Calculated properties

| crystal | case | theory | remark | result |
|---|---|---|---|---|
| scission of surface-bound CCC(C)CCHC(C)O into surface-bound CCC(C)CCHCO and a carbon adatom on Ru(10-11) | - | r²SCAN+rVV10//rev-vdW-DF2 | the same calculation in rev-vdW-DF2 missed its lab check | activation barrier from the adsorbed reactant 0.87 eV |
| gaseous Si2F6 | name: hexafluorodisilane | r²SCAN-D4//ωB97X-D3(BJ) | this method's mean absolute error is over its lab check's limit | vertical ionization energy 12.41 eV; adiabatic electron affinity 0.73 eV |
| low-cristobalite SiO2 (101) facet carrying trimethylsilyloxy groups at 2.4/nm² and OH at 2.4/nm² | surface Si atom (bonded to O and 2 C, and to C of the adsorbate; 1.4 Å below the adsorbate-free surface's top heavy atom) beside reacted 3-hexyne (turned into C7H13 (with CH3 from the slab, on Si)), adsorption density 0.61 nm⁻² | HSE06 ΔSCF on r²SCAN+rVV10 geometries | its lab check passed, but had no case like this; one of several forms of this termination; other products may be lower | core-level Si 2p3/2 binding energy (from the vacuum level of the adsorbate-free surface, calibrated to one measured line) 105.45 eV; core-level Si 2p3/2 binding-energy shift (relative to the substrate's own line) -2.42 eV |
| Ge(100)(2×1) with two H atoms per dimer (one on each Ge) | etch step (*Ge)2(*GeH)GeF + HF(g) + HF(g) → (*Ge)2GeF2 + *GeH2 + HF(g) (HF breaking the Ge-Ge dimer bond, with a second HF as the proton's relay), 1.28 nm² surface cell | r²SCAN+rVV10 | so low a frequency is only rough | lower bound on the transition state's imaginary frequency 147 cm-1 |
| Sn-doped Pbcn Hf0.5Zr0.5O2 (18.8 cat.% Sn) | relaxed lattice parameters and positions (zero stress), one Hf13Zr13Sn6O64 SQS, no configurational averaging | r²SCAN | not checked against measurements | shortest edge of the pseudocubic cell 4.920 Å; middle edge of the pseudocubic cell 5.224 Å; longest edge of the pseudocubic cell 5.726 Å |
| formation of [In(C3H4N2)(H2O)5]³⁺ from [In(H2O)6]³⁺ and C3H4N2 in water with loss of H2O | ligand, in any protonation state: imidazole | LC-ωPBE-D3(BJ)/SMD//B3LYP-D4 with no outer waters | the same calculation in ωB97M-V/SMD missed its lab check; the method's mean absolute error on like measurements is 8.8 log units | log10 of the binding constant at 25 °C 7.8 |
| unpassivated silicon (100) in the p(2×2) tilted-dimer structure | surface Si atom (bonded to 3 Si, and to N of the adsorbate; 1.5 Å below the adsorbate-free surface's top heavy atom) beside reacted NF3 (split into N (on Si) and 3 × F (on Si)), adsorption density 0.85 nm⁻² | r²SCAN ΔSCF on r²SCAN+rVV10 geometries | other products may be lower | core-level Si 2p3/2 binding energy (from the vacuum level of the adsorbate-free surface, calibrated to one measured line) 105.02 eV; core-level Si 2p3/2 binding-energy shift (relative to the substrate's own line) 0.77 eV; initial-state part of the Si 2p3/2 shift (relative to the substrate's own line) 0.63 eV; final-state (screening) part of the Si 2p3/2 shift (relative to the substrate's own line) 0.14 eV |
| single gas-phase pair of neutral Ag atoms | lowest-energy electronic state found | scalar-relativistic r²SCAN | - | highest occupied orbital energy (0.8 Å apart) -6.18 eV; highest occupied orbital energy (0.9 Å apart) -6.70 eV; highest occupied orbital energy (1 Å apart) -4.48 eV; highest occupied orbital energy (1.1 Å apart) -5.28 eV; highest occupied orbital energy (1.2 Å apart) -4.66 eV; highest occupied orbital energy (1.3 Å apart) -4.32 eV |
| gaseous SiF2(NCO) | name: difluoro(isocyanato)silicon | ωB97X-D3(BJ) | - | Si-F distance (center to ligand) 1.591 Å; Si-N distance 1.702 Å; F-Si-F angle 107 degrees; F-Si-N angle 108 degrees |
| TiN(111), with a full layer of O in the places of the next N, and H on one O in three | etch step *Ti + *OH + HCl(g) → *Ti-Cl + H2O(g) (HCl turning OH into H2O), 0.93 nm² surface cell | rev-vdW-DF2//r²SCAN+rVV10 | not checked against measurements; a better way to the gas may need less; a lower path may exist; a surface atom is also pulled from its site | overall barrier (largest rise from any state to a later one, desorption included) 2.61 eV |
| Co at the Σ13 (510)[001] symmetric tilt grain boundary in fcc Cu | one solute atom per 0.98 nm² | RPBE | the same calculation in r2SCAN missed its lab check | segregation energy from a substitutional site in bulk Cu (negative if bound) (most stable site) 0.08 eV |
| cleavage of the Si–Si bond in the Si cluster model SiH2(OH)-SiH2OH by HF in water | extra explicit waters: 3, etchant: 1 M, mechanism: associative | r²SCAN-D4/SMD//B3LYP-D4 | this method missed its lab check | Gibbs energy of the product complex relative to the separated reactants (25 °C) -112.3 kJ/mol |